Computed values

| Crystal | System | Functional | Remark | Surface excess stress per side of the slab, parallel to the 7.11 Å cell axis (negative if compressive) [N/m] | Excess in-plane normal force per unit width per face perpendicular to the 7.11 Å cell edge (positive in tension) [N/m] | Unsigned excess shear stress τ per film face along the cell's 7.11 Å side [N/m] |
|---|---|---|---|---|---|---|
| free-standing (111) slab of polar orthorhombic (Pca21) HfO2 with 5 cation layers | c-axis polarization, 3 NH3 added to each side of the slab, in-plane cell area 45 Å² | r2SCAN+rVV10 | not checked against measurements; includes the effect of the field from its faces' net charge | -0.20 | 0.14 | 0.10 |